{"formula": "Ba₁₂CuPd₅", "sg": "C2/m, No. 12", "xc": "r2SCAN+rVV10", "formation energy [eV per atom]": -0.33}
{"formula": "Ag4Mn3O8", "sg": "R32", "xc": "r2SCAN+U", "formation energy [eV per atom]": -1.22}
{"formula": "orthorhombic PdSe₂", "sg": "Pbca, No. 61", "xc": "r2SCAN+rVV10", "formation energy [eV per atom]": -0.31}
{"formula": "C₂GeTa₄", "sg": "Cmcm, No. 63", "xc": "DFT (r2SCAN)", "formation energy [eV per atom]": -0.55}